DFT results

crystal, space group, functional, result
Ba₃Br₈Eu, I4/mmm, r2SCAN+rVV10, average net Bader charge per Ba atom 1.58 e; average net Bader charge per Eu atom 1.58 e; average net Bader charge per Br atom -0.79 e
AuCa₂Cu₃Ga₄, P4̄m2, DFT-r2SCAN, average net Bader charge per Ca atom 1.41 e; average net Bader charge per Cu atom -0.50 e; average net Bader charge per Au atom -1.06 e; average net Bader charge per Ga atom -0.07 e
Mn₂RhZr₃, P4/mmm, DFT-r2SCAN, average net Bader charge per Zr atom 1.14 e; average net Bader charge per Mn atom -0.89 e; average net Bader charge per Rh atom -1.64 e
B₆LaRh₁₂, R3̄m, DFT-r2SCAN, average net Bader charge per La atom 1.75 e; average net Bader charge per Rh atom -0.16 e; average net Bader charge per B atom 0.02 e
Nb₂NiO₆, P321, r2SCAN+U, average net Bader charge per Ni atom 1.38 e; average net Bader charge per Nb atom 2.88 e; average net Bader charge per O atom -1.19 e
C16H11Cl2NOS, P-1, r2SCAN+rVV10, average net Bader charge per C atom 0.10 e; average net Bader charge per H atom 0.11 e; average net Bader charge per O atom -1.23 e; average net Bader charge per N atom -1.34 e; average net Bader charge per S atom 0.17 e; average net Bader charge per Cl atom -0.24 e
As₂Rh₃Sr₃, Pnma, DFT-r2SCAN, average net Bader charge per Sr atom 1.31 e; average net Bader charge per Rh atom -0.90 e; average net Bader charge per As atom -0.62 e
double perovskite CoO₆RuY₂, -, r2SCAN+U, average net Bader charge per Y atom 2.24 e; average net Bader charge per Co atom 1.39 e; average net Bader charge per Ru atom 1.77 e; average net Bader charge per O atom -1.28 e
Na₂O₆PtRh₂, C2/m, DFT-r2SCAN, average net Bader charge per Na atom 0.89 e; average net Bader charge per Pt atom 1.51 e; average net Bader charge per Rh atom 1.32 e; average net Bader charge per O atom -0.99 e
LaZn₅, P6/mmm, DFT-r2SCAN, average net Bader charge per La atom 1.39 e; average net Bader charge per Zn atom -0.28 e
LaIr6Ge3Si, P-6m2, DFT-r2SCAN, average net Bader charge per La atom 1.62 e; average net Bader charge per Ir atom -0.71 e; average net Bader charge per Ge atom 0.39 e; average net Bader charge per Si atom 1.50 e
Ti3Zn, I4/mmm, DFT-r2SCAN, average net Bader charge per Ti atom 0.49 e; average net Bader charge per Zn atom -1.46 e
Co₂La₃Sn₇, Cmmm, DFT-r2SCAN, average net Bader charge per La atom 1.40 e; average net Bader charge per Co atom -0.55 e; average net Bader charge per Sn atom -0.45 e
Ho₂Li₃Se₆Tb, C2/m, DFT-r2SCAN, average net Bader charge per Li atom 0.91 e; average net Bader charge per Tb atom 1.88 e; average net Bader charge per Ho atom 1.89 e; average net Bader charge per Se atom -1.40 e
B₆Nb₄V, Cmmm, DFT-r2SCAN, average net Bader charge per Nb atom 1.07 e; average net Bader charge per V atom 1.30 e; average net Bader charge per B atom -0.93 e
Ga₉Pd₃Y₂, C2/c, DFT-r2SCAN, average net Bader charge per Y atom 1.59 e; average net Bader charge per Pd atom -0.93 e; average net Bader charge per Ga atom -0.04 e
CeCsS₄Sn, P2₁/m, r2SCAN+rVV10, average net Bader charge per Cs atom 0.84 e; average net Bader charge per Ce atom 1.92 e; average net Bader charge per Sn atom 1.53 e; average net Bader charge per S atom -1.07 e
Br₃I₃Ti₂, Pm, r2SCAN+U+rVV10, average net Bader charge per Ti atom 1.70 e; average net Bader charge per I atom -0.52 e; average net Bader charge per Br atom -0.62 e
CdF₉Mg₂Rb₃, P3̄m1, DFT-r2SCAN, average net Bader charge per Rb atom 0.90 e; average net Bader charge per Mg atom 1.80 e; average net Bader charge per Cd atom 1.49 e; average net Bader charge per F atom -0.86 e
CCsO, I4/mmm, DFT-r2SCAN, average net Bader charge per Cs atom 0.85 e; average net Bader charge per C atom 0.48 e; average net Bader charge per O atom -1.33 e
C₄H₅N₅O₂, P2₁/c, r2SCAN+rVV10, average net Bader charge per C atom 0.94 e; average net Bader charge per H atom 0.57 e; average net Bader charge per O atom -1.25 e; average net Bader charge per N atom -0.83 e
CaCu₈P₄, I4/m, DFT-r2SCAN, average net Bader charge per Ca atom 1.52 e; average net Bader charge per Cu atom 0.23 e; average net Bader charge per P atom -0.85 e
InN₂NiTi₄, P6̄m2, DFT-r2SCAN, average net Bader charge per Ti atom 1.46 e; average net Bader charge per Ni atom -1.19 e; average net Bader charge per In atom -0.85 e; average net Bader charge per N atom -1.89 e
NiSbZr, Pnma, DFT-r2SCAN, average net Bader charge per Zr atom 1.42 e; average net Bader charge per Ni atom -0.59 e; average net Bader charge per Sb atom -0.83 e